Simulation summary

Formula & System & Functional & Remark & Electronic energy of the post-reactive complex measured from the reactants at infinite separation [kJ mol⁻¹] \\
\hline
Si–O bond cleavage by H2O in the aluminum silicate cluster Si(OH)$_3$-OAl(OH)$_2$(H$_2$O) in aqueous solution & in neat water with 3 additional explicit waters, associative route & ωB97M-V/SMD//B3LYP-D4 & this method missed its lab check; includes the metal's uptake of water; the metal may hold too few waters; forms with a further bridge, which can be much lower, were left out & -49.9 \\